Calculated properties

| Crystal | Symmetry | Case | Method | Remark | Result |
|---|---|---|---|---|---|
| gas-phase reaction BH2I → BI + H2 | - | - | RPBE//PBE0-D3(BJ) | not checked against measurements | reaction enthalpy at 298 K 266.4 kJ/mol |
| P-doped amorphous SiO2 (PSG) with eight Si atoms for every P atom (simulation cell Si32P4O74) | - | reaction P-O + H2O → P-OH + H-O of one molecule with one P-O bond, at one 1.58 Å bond picked for a low transition state and for a low product, with the attacked P bonded to 4 O, and the leaving O to 1 P and 1 Si at an angle of 147° to the bond, at the transition state | r2SCAN+rVV10 | the glass is a bond-switching model; the highest of 2 saddles; the H passes by way of another atom; a higher saddle may lie on the way | Bader atomic charge Q of the attacked phosphorus centre 3.72 e; net atomic charge of the leaving O from Bader analysis -1.59 e; net atomic charge of the molecule's O from Bader analysis -1.29 e; AIM charge on the hydrogen atom being transferred 0.63 e |
| W (wolfram) | Im-3m, no. 229 | Al solute substituting for W at the screw dislocation with Burgers vector 1/2⟨111⟩, Burgers vector b = 1/2⟨111⟩, ξ = ⟨111⟩, linear defect density of 1 per 8.2 Å | RPBE on PBEsol geometries | the same calculation in r2SCAN missed its lab check | binding energy to the dislocation (positive = attractive) 0.49 eV |
| NbSi2 (niobium disilicide) | P6_222, no. 180 | single Si self-diffusion hop by the vacancy mechanism, 2.64 Å hop along (0.32, 0.63, 0) in fractional coordinates | RPBE | not checked against measurements | activation barrier for the jump 0.64 eV |
| rock salt Al0.75Sc0.25N with Ga on 16.7% of the cation sites | - | stress-free, one quasi-random Al28Sc12Ga8N48 cell | r2SCAN+rVV10 | this method missed its lab check | energy difference from the wurtzite phase, E − E_wurtzite 241.1 meV per formula unit |
| AlH(CH3)2Cl* → AlH(CH3)Cl* + CH3* on Al/Ir-terminated IrAl(110) | - | - | r2SCAN+rVV10//rev-vdW-DF2 | the same calculation in rev-vdW-DF2 missed its lab check; a bond is so stretched that an adsorbate may be little more than its pieces; the barrier may be far too high, as the path may not begin at the reactant's lowest pose; no saddle, as the path falls straight to the products | proposed-path barrier height above the adsorbed initial state 0.15 eV |
| amorphous HfO2 with 6.7 F per nm² | - | ligand transfer F* + Zn(CH3)2 → CH3* + ZnF(CH3), which hands CH3 to a top Hf atom (originally bonded to 5 F and 1 O), 1.19 nm² cell | ωB97M-V//r2SCAN+rVV10 | not checked against measurements; one patch of a glass that a learned potential made; the surface is metastable, as it has a lower form | initial-state adsorption energy E_ads (negative values indicate binding) -0.96 eV; ΔE (separated reactants → separated products) 1.16 eV; ΔE from separated reactants to adsorbed products, prior to desorption 0.00 eV; product desorption energy 1.16 eV |
| gaseous MoH(CO)4⁺ | - | singlet, cation of: tetracarbonylhydridomolybdenum | ωB97X-D3(BJ) | - | Hirshfeld charge on Mo 0.60 e; Hirshfeld charge on H 0.02 e; lowest sum of C and O Hirshfeld charges within one carbonyl ligand 0.07 e; highest net charge on an individual carbonyl ligand from Hirshfeld population analysis 0.14 e |
| NiAl | Pm-3m | C trapped at a vacancy of Al, C next to 5 Ni and 1 Al, host Ni displaced off the lattice sites, including the vacancy's formation, C taken from CH4 with release of H2, removed Al referred to the pure element | PBEsol on rescaled r2SCAN geometries | not checked against measurements | heat of solution without zero-point correction 5.20 eV; solution energy with zero-point vibrational energy (ZPVE) evaluated at the r2SCAN level 4.66 eV |
| decomposition of chemisorbed or physisorbed CH3CH2CH2C to surface-bound CH3CH2CHC and H on Al/Sc-terminated Al3Sc(111) | - | - | rev-vdW-DF2 | not checked against measurements | reaction energy at infinite separation of the adsorbed species -0.26 eV |
| CH3I adsorbate on the silicon-terminated (112) face of tetragonal-phase MoSi2 | - | - | optB88-vdW//rev-vdW-DF2 | the same calculation in rev-vdW-DF2 missed its lab check on binding energies | harmonic Gibbs free energy of adsorption at 10 Pa and 200 °C 0.52 eV; harmonic Gibbs free energy of adsorption at 10 Pa and 300 °C 0.73 eV; harmonic Gibbs free energy of adsorption at 10 Pa and 400 °C 0.94 eV |
| interstitial N at the coincidence interface of tetragonal MoSi2(110) with N-terminated wurtzite AlN(000-1) | - | energetically preferred site, 0.71 nm² of interface per solute atom, 4:9 surface cells matched at 0.1°, mismatch strain of -2.8% and -3.1% taken up by AlN | r²SCAN | an idealized interface, with no sites tried inside the AlN | r_min(N–Si) measured from the solute 1.75 angstrom; r_min(N–Mo) measured from the solute 2.24 angstrom; net atomic charge of the N solute (Bader) -2.30 e; atomic volume of the N solute (Voronoi) 11.8 Å3 |